Computed values

[PET-OMat-S (machine-learned potential)] AlGaInPTe3 in Cm, monoclinic: Hill-averaged shear modulus GH = 19.47 GPa, Young's modulus (Voigt–Reuss–Hill average) = 48.84 GPa, maximum zone-centre vibrational frequency of the computational cell = 359.3 cm^-1, Ga2AlPTe3–In2AlPTe3 mixing energy (Cm endmembers as reference) = -1.318 meV per atom, Poisson's ratio (Hill) = 0.254, longitudinal sound speed in the polycrystalline material = 3.479 km/s